FeAl6Ge2 (iron aluminum germanide) (P-62m) was studied in r2SCAN+DMFT at 600 K with a fixed double counting, paramagnetic, where its charge gap of the paramagnetic DMFT solution equals 0.0 eV, its DMFT mass renormalization equals 1.12, its DMFT Sommerfeld coefficient Cel/T per formula unit equals 6.1 mJ/(mol K²), its largest equal-time local moment ⟨m_z²⟩^(1/2) from dynamical mean-field theory (DMFT) equals 1.58 Bohr magnetons and its maximum persistent local magnetic moment along one axis in the paramagnetic state (DMFT) equals 0.14 Bohr magnetons.
V2Si2O7 (P-1) was studied in HSE06 hybrid DFT, where its calculated smallest direct gap equals 3.25 eV.
Within r2SCAN meta-GGA, B2MgO6Zr (R-3) is found to have a crystal density of 3.91 g/cm3, an E_compound − E_competing phases of 16 meV per atom and a cohesive energy per atom of 6.72 eV/atom.
the L10 IrMn(201) surface (P4/mmm) was studied in r2SCAN meta-GGA, where its surface energy per unit area equals 2.62 J m-2.
Within r2SCAN meta-GGA, YCo2B6 (yttrium cobalt boride) (Immm) is found to have an elastic shear modulus of 150 GPa and a modulus of elasticity in tension of 373 GPa.
Within r2SCAN meta-GGA, Sc3MgCo8 (R3m) is found to have a formation energy per atom of -0.22 eV/atom.
Within r2SCAN meta-GGA, the Y-Ni-Cu compound YNi4Cu8 (I4/mmm) is found to have a formation energy per atom of -0.09 eV/atom.
Within r2SCAN+rVV10, the (110) surface of CaPbSe2 (P4/mmm) is found to have a surface energy per unit area of 0.44 J m-2.
ErPSe4 (I41/acd) was studied in r2SCAN meta-GGA, where its crystal density equals 5.44 g/cm3 and its E_compound − E_competing phases equals 27 meV per atom.
Within r2SCAN meta-GGA, a (111) slab of Fe-Sn compound Fe3Sn7 (Im-3m) is found to have a surface energy per unit area of 0.63 J m-2.
Within HSE06+D3, CrO5P (P4/n) (remark: the magnetic order is undecided) is found to have a maximum local moment m_max of 0.80 Bohr magnetons, a saturation magnetisation μ_0M_s of 0.15 T and an energy of the lowest non-ferromagnetic order relative to the ferromagnetic state of 0.0 meV per magnetic atom.
Within r2SCAN+rVV10, a (210) slab of LiCaSb (lithium calcium antimonide) (Pnma) is found to have an ionization potential (IP) of 4.32 eV.